Simulation summary

Compound, Space group, Functional, Remark, Energy of formation [eV per atom]
PbHgSeTe, Cm, WC, doubtful: it includes the strain energy of another functional's geometry, -0.24
ordered Cs1.5Rb0.5Te, "P-4m2, tetragonal", HSE06, -, -1.14
Y3FeZn2, P4/mmm, PET-OMat-S (machine-learned potential), -, -0.20
ordered Cs0.2Rb0.8F, "C2/m, monoclinic", PBEsol, -, -2.66
Hf2 S2 Se4 Zr1, "C2/m, monoclinic", HSE06, doubtful: it includes the strain energy of another functional's geometry, -1.61
Ba1 Li1 Sb2 Tl1, "I-4m2, tetragonal", LAK, doubtful: it includes the strain energy of another functional's geometry, -0.55
Ge1 I4 In2, "C2/m, monoclinic", PBEsol, -, -0.54
LaRu2GeP, I4mm, optB88-vdW, -, -0.84
O2 Y1 Zr1, "P4/mmm, tetragonal", MACE-MPA-0 (machine-learned potential), -, -2.60
As2 P1 S3 Sc6, "C2/m, monoclinic", PET-OMAD-S (machine-learned potential), -, -1.79
Al2 In1 Ni3, "P4/mmm, tetragonal", r2SCAN, -, -0.49
Be3 Hg2 S6 Zn1, "P3m1, trigonal", PBEsol, -, -0.64
Cu2ScGaS4, I-4, SCAN, doubtful: it includes the strain energy of another functional's geometry, -1.03
Ba1 F6 Ti1, "Cmme, orthorhombic", PBEsol, -, -3.57
chalcopyrite ZnGeSb2, -, TM, -, 0.07
Ge2 Ni1 Sn1 Sr1, "I4mm, tetragonal", r2SCAN+rVV10, -, -0.45
Ni1 Ru1 Si2, "Cm, monoclinic", MACE-MPA-0 (machine-learned potential), -, -0.50
Ca1 Pd1 Si1, "P4/nmm, tetragonal", MACE-MPA-0 (machine-learned potential), -, -0.71
TiPt2S6, C2/m, LDA, doubtful: it includes the strain energy of another functional's geometry, -0.85
LaRu2Ga2B, P4/mmm, PBEsol, -, -0.62
C1 Ge1 Ta2, "P63/mmc, hexagonal", vdW-DF2, -, -0.34
YScSbAsO8, I-4m2, PBEsol, -, -2.29
BeMg3Te4, P-43m, r2SCAN+D3(BJ)-ATM, -, -0.85
C1 Ge3 Pb4, "P3m1, trigonal", PET-OMAD-S (machine-learned potential), -, 0.60